ordered In₀.₂Ga₀.₈P₀.₄As₀.₆ (space group R3m, #160) by DFT (r2SCAN) => directionally averaged hole effective mass (harmonic mean) 0.153 m₀
Bi3SbSe6 (space group Pm) by r2SCAN+D3(BJ) => directionally averaged hole effective mass (harmonic mean) 0.285 m₀, highest Γ-point phonon frequency of the simulation cell 192.8 1/cm, mixing energy relative to Bi₂Se₃ and Sb₂Se₃ in the R3̄m structure 0.722 meV/atom
sodium metaborate (space group Cc, #9) by DFT (r2SCAN) (remark: doubtful) => directionally averaged hole effective mass (harmonic mean) 2.745 m₀
ordered GaAs₀.₂₅P₀.₂₅Sb₀.₅ (space group I4̄, #82) by DFT-LDA => directionally averaged hole effective mass (harmonic mean) 0.089 m₀, Hill-averaged shear modulus GH 41.78 GPa, isotropic Young's modulus in the Voigt–Reuss–Hill (VRH) scheme 103.8 GPa, highest Γ-point phonon frequency of the simulation cell 349.9 1/cm, mixing energy relative to Ga₂AsSb and Ga₂PSb in the I4̄2d structure 1.191 meV/atom, Hill-averaged Poisson ratio 0.243
Sr4ZnCdP2As2 (space group Pm) by r2SCAN+D3(BJ) => directionally averaged hole effective mass (harmonic mean) 0.207 m₀, highest Γ-point phonon frequency of the simulation cell 353.6 1/cm
KNa2As (space group Fm-3m) by TASK => directionally averaged hole effective mass (harmonic mean) 0.551 m₀
InMg₂NaS₃Se (space group Cm, #8) by DFT (PBEsol) => directionally averaged hole effective mass (harmonic mean) 0.793 m₀, Hill-averaged shear modulus GH 12.42 GPa, isotropic Young's modulus in the Voigt–Reuss–Hill (VRH) scheme 34.08 GPa, highest Γ-point phonon frequency of the simulation cell 331.0 1/cm, mixing energy relative to NaMg₂InSe₄ and NaMg₂InS₄ in the I4̄2m structure 1.699 meV/atom, Hill-averaged Poisson ratio 0.372
As₂BeMgP₂Sn₂ (space group P1, #1) by DFT (PBEsol) => directionally averaged hole effective mass (harmonic mean) 0.209 m₀, Hill-averaged shear modulus GH 32.25 GPa, isotropic Young's modulus in the Voigt–Reuss–Hill (VRH) scheme 82.70 GPa, highest Γ-point phonon frequency of the simulation cell 542.6 1/cm, mixing energy relative to BeSnPAs and MgSnPAs in the Cc structure 23.51 meV/atom, Hill-averaged Poisson ratio 0.282
Bi₃F₄Se₄Y (space group P3m1, #156) by r2SCAN+D3(BJ) => directionally averaged hole effective mass (harmonic mean) 1.244 m₀, highest Γ-point phonon frequency of the simulation cell 385.4 1/cm, mixing energy relative to BiSeF and YSeF in the P3m1 structure -16.85 meV/atom
AlAs₆Ga₄In (space group P3m1, #156) by DFT (r2SCAN) => directionally averaged hole effective mass (harmonic mean) 0.190 m₀
BeCdP₄Sn₂ (space group I4̄, #82) by DFT-LDA => directionally averaged hole effective mass (harmonic mean) 0.160 m₀
C₂Hg₂NP₃ (space group P2₁, #4) by rVV10 (remark: doubtful) => directionally averaged hole effective mass (harmonic mean) 0.407 m₀
AgAl₂CuSe₂Te₂ (space group P1, #1) by r2SCAN+SOC => directionally averaged hole effective mass (harmonic mean) 0.337 m₀, mixing energy relative to CuAlSeTe and AgAlSeTe in the Cc structure 8.821 meV/atom
Mg₄S₅Sn (space group Immm, #71) by DFT (PBEsol) => directionally averaged hole effective mass (harmonic mean) 0.218 m₀, Hill-averaged shear modulus GH 44.38 GPa, isotropic Young's modulus in the Voigt–Reuss–Hill (VRH) scheme 110.6 GPa, Hill-averaged Poisson ratio 0.246, aggregate compressional wave velocity VP 6.308 km/s
BaCaOSe (space group P6₃mc, #186) by BEEF-vdW => directionally averaged hole effective mass (harmonic mean) 1.619 m₀, Hill-averaged shear modulus GH 17.38 GPa, isotropic Young's modulus in the Voigt–Reuss–Hill (VRH) scheme 45.65 GPa, elastic constant C11 61.04 GPa, elastic constant C12 29.89 GPa
Br₂Ca₄PSb (space group P2/m, #10) by DFT (r2SCAN) => directionally averaged hole effective mass (harmonic mean) 0.559 m₀
KGaTe2 (space group I4/mcm) by BEEF-vdW => directionally averaged hole effective mass (harmonic mean) 0.644 m₀
ordered AlAs₀.₆₂₅Sb₀.₃₇₅ (space group R3m, #160) by DFT (r2SCAN) => directionally averaged hole effective mass (harmonic mean) 0.304 m₀
BeCl₄Li₂ (space group I4̄2m, #121) by DFT (r2SCAN) (remark: doubtful) => directionally averaged hole effective mass (harmonic mean) 3.094 m₀
LiNSeTh (space group R3̄m, #166) by DFT (r2SCAN) => directionally averaged hole effective mass (harmonic mean) 1.027 m₀
Al₃GaIn₂Sb₆ (space group P31m, #157) by DFT (PBEsol) => directionally averaged hole effective mass (harmonic mean) 0.095 m₀, Hill-averaged shear modulus GH 25.74 GPa, isotropic Young's modulus in the Voigt–Reuss–Hill (VRH) scheme 65.82 GPa, elastic constant C11 87.69 GPa, elastic constant C12 34.65 GPa
aluminum monoxycarbide (space group P4̄m2, #115) by TASK => directionally averaged hole effective mass (harmonic mean) 0.706 m₀
ordered Cs₀.₅Li₀.₅I (space group P4/nmm, #129) by DFT (r2SCAN) => directionally averaged hole effective mass (harmonic mean) 0.683 m₀
BeCd₂Te₅Zn₂ (space group Imm2, #44) by DFT (r2SCAN) => directionally averaged hole effective mass (harmonic mean) 0.251 m₀